Computed values

## B1 C1 Co5 Ga1 in Imm2
r2SCAN meta-GGA results
remark: doubtful
Debye temperature (elastic): 515.2 K

## S10 Sn2 Ti2 V1 in C2/m, isolated sheet, 1 layer thick
DFT-LDA results
electron work function: 6.06 eV

## α-quartz germanium dioxide in P3<sub>1</sub>21, W atom occupying a Ge lattice site (W<sub>Ge</sub>), substituted fraction x = 1/9
r2SCAN meta-GGA results
substitution energy: 1.67 eV

## KAlSe2 in C2/c
SCAN results
median energy of optical transitions: 6.833 eV

## Ca6 In1 O8 in Fm-3m, neutral Ca monovacancy (V<sub>Ca</sub>), 30 atoms per supercell
r2SCAN meta-GGA results
DOS within ~0.4 eV of E<sub>F</sub>: 0.870 states/eV per atom

## As1 Ba3 O2 P1 Se6 in P3m1
B3LYP results
remark: doubtful: the cell and its end members may not have kept one structure
ΔH<sub>mix</sub> relative to Ba<sub>3</sub>P<sub>2</sub>O<sub>2</sub>Se<sub>6</sub> (P-3m1) and Ba<sub>3</sub>As<sub>2</sub>O<sub>2</sub>Se<sub>6</sub> (P-3m1): 1.687 meV atom⁻¹

## Zr4Pt2Pd2AlGa3 in Imm2
HSE06 hybrid DFT results
DOS within ~0.4 eV of E<sub>F</sub>: 0.505 states/eV per atom

## rock-salt scandium monoselenide, Lu atom occupying a Sc lattice site (Lu<sub>Sc</sub>), substituted fraction x = 1/16
r2SCAN-L results
DOS within ~0.4 eV of E<sub>F</sub>: 0.666 states/eV per atom

## CaCu4Zn4, (101) film, about 11 Å thick (on the ordered crystal's own axes)
HSE06 hybrid DFT results
electron work function: 4.06 eV

## Ag2 In1 Y3(1 0 1) surface in P4/mmm, film thickness 13.7 Å
GGA-PBEsol results
E<sub>surf</sub>: 1.30 J/m2

## titanium monotelluride in P4/nmm
DFT-LDA results
DOS within ~0.2 eV of E<sub>F</sub>: 0.771 states/eV per atom
average Fermi velocity: 2.189 10⁵ m/s

## Hf3 N5 Zr2 in I4/mmm, C atom occupying a N lattice site (C<sub>N</sub>) (next to 1 Hf and 5 Zr), substituted fraction x = 1/25
r2SCAN meta-GGA results
cell length a: 3.219 angstrom
c-axis lattice parameter: 22.81 angstrom
⟨d<sub>NN</sub>⟩ (dopant site, 6-fold coordination): 2.258 angstrom
relative change in volume per atom: 0.347 %